Computed values

formula; space group; theory; result
CaNiSc4O8; No. 160; r2SCAN+U; "nearest-neighbour bond length d(Sc–O) 2.02 Å; nearest-neighbour bond length d(Ni–O) 2.08 Å; nearest-neighbour bond length d(Ca–O) 2.17 Å"
AgRhAsO6; No. 163; r2SCAN meta-GGA; "nearest-neighbour bond length d(As–O) 1.84 Å; nearest-neighbour bond length d(Rh–O) 1.94 Å; nearest-neighbour bond length d(Ag–O) 2.26 Å"
Pb5SeS4; No. 139; r2SCAN+rVV10; "nearest-neighbour bond length d(Pb–S) 2.95 Å; nearest-neighbour bond length d(Pb–Se) 2.99 Å"
Ho2ReO5; I4/m; r2SCAN meta-GGA; "nearest-neighbour bond length d(Re–O) 1.91 Å; nearest-neighbour bond length d(Ho–O) 2.25 Å"
RuPt2; I4/mmm; r2SCAN meta-GGA; nearest-neighbour bond length d(Ru–Pt) 2.70 Å
Zn4FeSe5; Cm; r2SCAN meta-GGA; "nearest-neighbour bond length d(Fe–Se) 2.44 Å; nearest-neighbour bond length d(Zn–Se) 2.45 Å"
CsBiSnCl6; No. 149; r2SCAN+rVV10; "nearest-neighbour bond length d(Bi–Cl) 2.72 Å; nearest-neighbour bond length d(Sn–Cl) 2.84 Å; nearest-neighbour bond length d(Cs–Cl) 3.43 Å"
Mg8NiIr2; C2/m; r2SCAN meta-GGA; "nearest-neighbour bond length d(Mg–Ni) 2.57 Å; nearest-neighbour bond length d(Mg–Ir) 2.68 Å; shortest Mg–Mg bond length 2.81 Å"
NO3Br; No. 19; r2SCAN+rVV10; "nearest-neighbour bond length d(N–O) 1.19 Å; nearest-neighbour bond length d(Br–O) 1.94 Å"
NiMn2SnO6; P1; r2SCAN+U; "nearest-neighbour bond length d(Mn–O) 1.89 Å; nearest-neighbour bond length d(Sn–O) 2.02 Å; nearest-neighbour bond length d(Ni–O) 2.03 Å"
CsLu(SeO4)2; No. 147; r2SCAN meta-GGA; "nearest-neighbour bond length d(Se–O) 1.62 Å; nearest-neighbour bond length d(Lu–O) 2.19 Å; nearest-neighbour bond length d(Cs–O) 3.25 Å"
PtF4; No. 64; r2SCAN+rVV10; nearest-neighbour bond length d(Pt–F) 1.91 Å
K3CoF6; No. 12; r2SCAN+U; "nearest-neighbour bond length d(Co–F) 1.91 Å; nearest-neighbour bond length d(K–F) 2.53 Å"
Tl3Mn2USe6; No. 12; r2SCAN+rVV10; "nearest-neighbour bond length d(Mn–Se) 2.72 Å; nearest-neighbour bond length d(U–Se) 2.76 Å; nearest-neighbour bond length d(Tl–Se) 3.23 Å"
Rb5AuCl4; No. 139; r2SCAN+rVV10; "nearest-neighbour bond length d(Rb–Cl) 3.25 Å; nearest-neighbour bond length d(Rb–Au) 3.30 Å"
KTlCa2F8; No. 47; r2SCAN meta-GGA; "nearest-neighbour bond length d(Tl–F) 2.21 Å; nearest-neighbour bond length d(Ca–F) 2.25 Å; nearest-neighbour bond length d(K–F) 2.53 Å"
NaPbAs; No. 186; r2SCAN+rVV10; "nearest-neighbour bond length d(Pb–As) 2.81 Å; nearest-neighbour bond length d(Na–As) 2.94 Å"
Fe6Co2N; No. 139; r2SCAN meta-GGA; "nearest-neighbour bond length d(Fe–N) 1.82 Å; nearest-neighbour bond length d(Fe–Co) 2.54 Å"
Ba3Ni2NpO9; No. 164; r2SCAN+U; "nearest-neighbour bond length d(Ni–O) 2.01 Å; nearest-neighbour bond length d(Np–O) 2.05 Å; nearest-neighbour bond length d(Ba–O) 2.74 Å"
C9H3DyO6; No. 95; r2SCAN+rVV10; "nearest-neighbour bond length d(H–C) 1.08 Å; nearest-neighbour bond length d(C–O) 1.26 Å; shortest C–C bond length 1.39 Å; nearest-neighbour bond length d(Dy–O) 2.24 Å"
Ba5Zn5Ga2; No. 12; r2SCAN meta-GGA; "nearest-neighbour bond length d(Zn–Ga) 2.50 Å; nearest-neighbour bond length d(Ba–Zn) 3.40 Å; nearest-neighbour bond length d(Ba–Ga) 3.42 Å"
PaFe3B; Pm-3m; r2SCAN meta-GGA; "nearest-neighbour bond length d(Fe–B) 1.98 Å; nearest-neighbour bond length d(Pa–Fe) 2.79 Å"
Sr2Rh4PdSn3; P-4m2; r2SCAN meta-GGA; "nearest-neighbour bond length d(Rh–Sn) 2.61 Å; nearest-neighbour bond length d(Rh–Pd) 2.65 Å; nearest-neighbour bond length d(Sr–Rh) 3.36 Å"
CuUO4; No. 14; r2SCAN+U; "nearest-neighbour bond length d(U–O) 1.90 Å; nearest-neighbour bond length d(Cu–O) 1.94 Å"